hybrid DFT (HSE06) run on Ra2BiI (R-3m, no. 166) finished: calculated band gap = 1.44 eV
hybrid DFT (HSE06) run on Zr2RuPtSb2 (I-42d, no. 122) finished: calculated band gap = 1.68 eV
DFT (r2SCAN) run on Pd2Pt9In (P4/mmm, no. 123) finished: calculated band gap = 0.00 eV
r²SCAN+rVV10 run on In2SBr (C2/m, no. 12) finished: calculated band gap = 1.41 eV
hybrid DFT (HSE06) run on Dy2TiO5 (Pnma) (remark: 4f levels left out) finished: calculated band gap = 5.20 eV
hybrid DFT (HSE06) run on C4H6ON2S2 (P-1) finished: calculated band gap = 3.74 eV
hybrid DFT (HSE06) run on TiMnRhSi (F-43m, no. 216) finished: calculated band gap = 1.35 eV
hybrid DFT (HSE06) run on K2WOCl5 (I4mm, no. 107) finished: calculated band gap = 2.73 eV
hybrid DFT (HSE06) run on Sn3Se2S2 (C2/m, no. 12) finished: calculated band gap = 0.70 eV
hybrid DFT (HSE06) run on AgGaO2 (R3m) finished: calculated band gap = 1.81 eV [expt.: AgGaO2 (α, delafossite, R-3m): band gap = 2.38 eV]
hybrid DFT (HSE06) run on ZnIn2SeS3 (P1) finished: calculated band gap = 2.37 eV
DFT (r2SCAN) run on BiAlRuO6 (P4_2nm, no. 102) finished: calculated band gap = 0.52 eV